Relaxed structures from a DFT study of the etch step (*Ge)GeH2(OH) → *GeH + GeH(OH)(g) (GeH(OH) leaving) on Ge(111), with one H on each top Ge atom

They can include metastable forms, forms that only their symmetry keeps from distorting, and reference structures, such as a clean host or a free molecule. Many lattices were held, and may come from another functional. Learned potentials proposed many of the starting structures, and made any amorphous part.

A slab (55 Ge, 20 H and 1 O atoms), relaxed in r2SCAN+rVV10 with the first 27 atoms held:
76
Lattice="11.9997 0 0 -5.9999 10.3921 0 0 0 25" pbc="T T F"
H 0 0 6
H 4 0 6
H 8 0 6
H -2 3.464 6
H 2 3.464 6
H 6 3.464 6
H -4 6.928 6
H 0 6.928 6
H 4 6.928 6
Ge 0 0 7.541
Ge 4 0 7.541
Ge 8 0 7.541
Ge -2 3.464 7.541
Ge 2 3.464 7.541
Ge 6 3.464 7.541
Ge -4 6.928 7.541
Ge 0 6.928 7.541
Ge 4 6.928 7.541
Ge 0 2.309 8.358
Ge 4 2.309 8.358
Ge 8 2.309 8.358
Ge -2 5.773 8.358
Ge 2 5.773 8.358
Ge 6 5.773 8.358
Ge -4 9.237 8.358
Ge 0 9.237 8.358
Ge 4 9.237 8.358
Ge -0.002 2.308 10.797
Ge 3.999 2.305 10.794
Ge 7.999 2.309 10.797
Ge -2.003 5.772 10.797
Ge 1.996 5.771 10.796
Ge 5.997 5.771 10.796
Ge -4 9.235 10.794
Ge -0.003 9.235 10.795
Ge 3.995 9.235 10.797
Ge 2 1.152 11.612
Ge 6.001 1.151 11.613
Ge 10 1.151 11.616
Ge -0.001 4.616 11.62
Ge 3.998 4.614 11.61
Ge 7.998 4.617 11.62
Ge -2 8.081 11.615
Ge 1.997 8.079 11.616
Ge 6 8.081 11.609
Ge 2.008 1.149 14.055
Ge 6.006 1.151 14.056
Ge 10.003 1.155 14.059
Ge 0 4.627 14.068
Ge 4.01 4.625 14.052
Ge 8.005 4.618 14.065
Ge -1.99 8.08 14.057
Ge 2.006 8.076 14.061
Ge 6.009 8.083 14.051
Ge 0.005 0 14.841
Ge -1.994 3.461 14.85
Ge 2.008 3.463 14.827
Ge 6.005 3.46 14.842
Ge -3.991 6.929 14.843
Ge -1.992 10.388 14.843
Ge 2.008 10.387 14.845
Ge 0.007 6.932 14.863
Ge 4.015 6.932 14.853
H 8.006 0.001 16.395
H 2.02 3.431 16.386
H -1.992 3.456 16.4
H 6.001 3.454 16.393
H -3.992 6.933 16.394
H -0.006 6.939 16.408
H -5.988 10.387 16.392
H -1.991 10.39 16.394
Ge 3.948 6.843 17.277
H 2.396 5.115 17.446
O 2.425 6.028 17.758
H 5.146 6.073 17.856
H 3.829 8.219 17.931

A slab (55 Ge, 20 H and 1 O atoms), relaxed in r2SCAN+rVV10 with the first 27 atoms held:
76
Lattice="11.9997 0 0 -5.9999 10.3921 0 0 0 25" pbc="T T F"
H 0 0 6
H 4 0 6
H 8 0 6
H -2 3.464 6
H 2 3.464 6
H 6 3.464 6
H -4 6.928 6
H 0 6.928 6
H 4 6.928 6
Ge 0 0 7.541
Ge 4 0 7.541
Ge 8 0 7.541
Ge -2 3.464 7.541
Ge 2 3.464 7.541
Ge 6 3.464 7.541
Ge -4 6.928 7.541
Ge 0 6.928 7.541
Ge 4 6.928 7.541
Ge 0 2.309 8.358
Ge 4 2.309 8.358
Ge 8 2.309 8.358
Ge -2 5.773 8.358
Ge 2 5.773 8.358
Ge 6 5.773 8.358
Ge -4 9.237 8.358
Ge 0 9.237 8.358
Ge 4 9.237 8.358
Ge -0.001 2.31 10.796
Ge 3.999 2.307 10.797
Ge 7.999 2.313 10.798
Ge -2.002 5.773 10.798
Ge 1.997 5.773 10.797
Ge 6.002 5.772 10.799
Ge -3.999 9.238 10.797
Ge 0 9.24 10.793
Ge 4 9.241 10.797
Ge 1.999 1.154 11.616
Ge 6.002 1.154 11.613
Ge 9.999 1.156 11.617
Ge -0.001 4.618 11.618
Ge 4.001 4.619 11.613
Ge 8 4.619 11.63
Ge -1.996 8.083 11.609
Ge 2.001 8.083 11.607
Ge 6 8.082 11.614
Ge -2.002 8.084 14.048
Ge 1.995 8.086 14.049
Ge 2.005 1.153 14.059
Ge 5.999 1.158 14.053
Ge 10.002 1.157 14.06
Ge 0.001 4.617 14.061
Ge 4.009 4.614 14.059
Ge 7.997 4.619 14.078
Ge 6.004 8.081 14.06
Ge 0.004 0 14.843
Ge 8 0.002 14.838
Ge -1.997 3.464 14.85
Ge 2.005 3.464 14.842
Ge -0.001 6.929 14.838
Ge 3.995 6.93 14.834
Ge -1.994 10.389 14.841
Ge 6.003 3.457 14.864
Ge -3.993 6.931 14.854
H 0.011 0 16.394
H 5.993 3.415 16.407
H -1.986 3.457 16.401
H 2.008 3.457 16.394
H 0.01 6.935 16.389
H -3.951 6.966 16.4
H -1.992 10.385 16.393
H 2.005 10.379 16.39
Ge 4.11 6.875 17.247
O 5.602 5.895 17.492
H 2.944 6.149 17.934
H 4.319 8.245 17.914
H 6.046 6.109 18.319

A slab (55 Ge, 20 H and 1 O atoms), relaxed in r2SCAN+rVV10 with the first 27 atoms held:
76
Lattice="11.9997 0 0 -5.9999 10.3921 0 0 0 25" pbc="T T F"
H 0 0 6
H 4 0 6
H 8 0 6
H -2 3.464 6
H 2 3.464 6
H 6 3.464 6
H -4 6.928 6
H 0 6.928 6
H 4 6.928 6
Ge 0 0 7.541
Ge 4 0 7.541
Ge 8 0 7.541
Ge -2 3.464 7.541
Ge 2 3.464 7.541
Ge 6 3.464 7.541
Ge -4 6.928 7.541
Ge 0 6.928 7.541
Ge 4 6.928 7.541
Ge 0 2.309 8.358
Ge 4 2.309 8.358
Ge 8 2.309 8.358
Ge -2 5.773 8.358
Ge 2 5.773 8.358
Ge 6 5.773 8.358
Ge -4 9.237 8.358
Ge 0 9.237 8.358
Ge 4 9.237 8.358
Ge -0.001 2.309 10.797
Ge 3.997 2.31 10.8
Ge 7.999 2.307 10.794
Ge -2 5.77 10.794
Ge 2.003 5.766 10.805
Ge 5.989 5.766 10.801
Ge -4.003 9.238 10.787
Ge -0.001 9.234 10.791
Ge 3.996 9.234 10.797
Ge 1.999 1.151 11.614
Ge 5.999 1.151 11.609
Ge 10 1.151 11.615
Ge 0 4.617 11.628
Ge 7.998 4.617 11.605
Ge -2.005 8.082 11.598
Ge 1.997 8.078 11.618
Ge 6.001 8.079 11.601
Ge 3.998 4.611 11.657
Ge 5.998 1.147 14.05
Ge 8.004 4.611 14.043
Ge -2.005 8.085 14.032
Ge 6.016 8.09 14.042
Ge 1.996 1.161 14.053
Ge 10 1.151 14.058
Ge 0.009 4.615 14.077
Ge 4.005 4.578 14.125
Ge 1.973 8.087 14.067
Ge 0.002 -0.001 14.841
Ge 7.999 0.002 14.844
Ge -1.998 3.461 14.84
Ge -3.993 6.919 14.827
Ge 4 6.928 14.773
Ge -2.006 10.388 14.83
Ge 1.988 3.448 14.898
Ge 6.033 3.442 14.862
Ge -0.026 6.929 14.851
H 8 0.001 16.394
H 1.962 3.367 16.437
H 6.111 3.398 16.404
H 9.985 3.457 16.39
H -3.984 6.92 16.378
H -0.101 6.976 16.395
H 4.178 7.134 16.389
H -1.997 10.377 16.379
H 6.004 10.377 16.392
H 2.125 5.933 16.692
O 4.03 4.676 17.634
Ge 3.242 6.315 17.767
H 4.783 4.621 18.231
